Simulation summary

the reaction Mo(HF)NF* → MoNF* + HF* on Mo/N-terminated β-Mo2N(001) | optB88-vdW//rev-vdW-DF2 (remark: this method puts whole depositions too far uphill) | surface reaction energy ΔE, each adsorbate in its own cell -0.28 eV
breakup of surface-bound SiHBr3 into surface-bound SiBr3 and H fragments on (021)-oriented, Si-terminated C49 TiSi2 (crystal axes chosen so that a < c < b) | optB88-vdW//rev-vdW-DF2 (remark: not checked against measurements) | surface reaction energy ΔE, each adsorbate in its own cell -0.86 eV
amorphous InGaZnO4 with a low mass density of 5.24 g cm⁻³, Zn atom (bonded to 4 O; 3.73 Å from the defect) at interstitial H (charge -1; as a hydroxyl; nearest metals Ga at 2.4 Å, Zn at 2.8 Å, In at 2.9 Å, Ga at 3.0 Å and Ga at 3.2 Å) | r2SCAN (remark: such values missed their lab check; a learned potential made the glass; it may ionize in a larger cell; metals trap two of the electrons, and in HSE06 such forms are almost never as stable as charge +1; includes a lasting rearrangement of the glass) | ⁶⁷Zn NMR quadrupolar coupling parameter C_Q 21.2 MHz | ηQ 0.73
SiO2 on Si(001) under 1.5% biaxial tension, O atom (bonded to 2 Si at 1.60 Å with an angle of 149°; 5.2 Å into the amorphous SiO2 from the interface) in a stack | HSE06 ΔSCF (remark: atoms' shifts narrowly missed their lab check; one small model of the interface) | ΔEB(O 1s) referenced to the average line position inside the a-SiO2 layer -0.15 eV
Σ7 (41-50) twin boundary in WC-type TaN | PBEsol (remark: not checked against measurements; a lower structure may exist) | interfacial work of separation 4.10 J/m^2
Q³ α-cristobalite SiO2(101) surface (4.9 SiOH nm⁻²), band of the torsion of OH bonded to Si (the lower in wavenumber of 2 such; one mode per cell) at the reacting site after the step O-H* + SiPh(OMe)3 → O-SiPh(OMe)2* + MeOH, cell area 1.6 nm² | PBEsol (remark: not checked against measurements; the product may have lower forms; less sure, as it couples to atoms that were held) | infrared intensity per cell for polarization perpendicular to the surface 17 km/mol
InP (space group F-43m, no. 216), interstitial Frank partial, 1/3⟨111⟩ partial dislocation, line along ⟨110⟩, fault in the (111) plane, core configuration of lowest energy found, periodic dipoles with 21 Å between cores | HSE06 on r2SCAN geometries (remark: not checked against measurements; the cell has little or no gap, so it may not be converged) | total energy per unit length of dislocation line, E_core + Eel + ESF, In/P core average 0.878 eV/Å
wet-chemical oxidation of SiGe by aqueous peracetic acid as modeled at the Si-H bond of the Si(GeH3)(SiH3)2-H cluster, oxidation in a single elementary step, 1 molar etchant, 3 more waters included explicitly | ωB97M-V/C-PCM//B3LYP-D4 (remark: this method missed its lab check; probably too high, as this functional overestimates saddles with a long O-O bond) | Gibbs energy of activation Δ‡G from separate reactants (T = 25 °C, making Si–O and H–O, breaking Si–H and O–O, transferring 2 H) 157.0 kJ mol⁻¹
H at the Σ5 (210)[001] symmetric tilt grain boundary in fcc Ir, one solute atom per 0.83 nm² | PBEsol (remark: only its sign in r2SCAN was checked against measurements; the fracture surfaces are metastable) | effect of solute on work of separation, per solute atom, Rice-Wang (positive = cohesion-enhancing, negative = embrittling), ground-state solute site on either fracture surface -0.82 eV
an isolated pair of neutral Be and Mg atoms, lowest electronic state found, spin-unrestricted | scalar-relativistic r2SCAN | S² expectation value at an internuclear distance of 2 Å 2.04 | S² expectation value at an internuclear distance of 2.2 Å 0.49 | S² expectation value at an internuclear distance of 2.4 Å 0.42 | S² expectation value at an internuclear distance of 2.6 Å 0.34
dicobalt hexacarbonyl tert-butylacetylene adsorbed on Ru(0001), with a quarter layer of O in hcp hollows (2×2), coverage 0.57 per nm², intact | r2SCAN+rVV10 (remark: partly dissociated, with a bond stretched by over 18%; at best metastable, as a reacted form is lower in r2SCAN+rVV10; a bond of the surface opens) | largest C-O bond length change upon adsorption 0.159 Å
zinc-blende GeSi (space group F-43m, no. 216), chromium substituting for silicon, chemically ordered model, uncharged defect, 2 unpaired e⁻ | r2SCAN | distance of the chromium atom from its nominal lattice position 0.00 Å